First-principles data

crystal  symmetry  system  method  energy of cleavage [J/m^2]
PtSiSe₂TeS  #8  free-standing 2D crystal, 2 layers  PBE+D3(BJ)  0.52
ScSbSeTe₂  #160  free-standing 2D crystal, 2 layers  PBE+D3(BJ)  0.76
Hf₃TiSe₈  #12  free-standing 2D crystal, 2 layers  PET-MAD-S 1.6+D3(BJ) (machine-learned potential)  0.37
InGaSe₂  #156  free-standing 2D crystal, 4 layers  DFT-LDA  0.16
Pt₃SeS₅  #146  free-standing 2D crystal, 1 layer  PBE+D3(BJ)  0.59
alpha-Hg2MoO4  C2/c  sheet, 1 layer  r²SCAN+rVV10  0.66
3R-MoSSe  R3m  sheet, 1 layer  PBE+D3(BJ)  0.58
alpha-SnO  P4/nmm  sheet, 1 layer  PBE+D3(BJ)  0.55